Simulation summary

Compound	Space group	Functional	Mean distance from Pd to its 6 nearest neighbours [Å]
Pd3MoSe8	R-3	DFT (r2SCAN)	2.618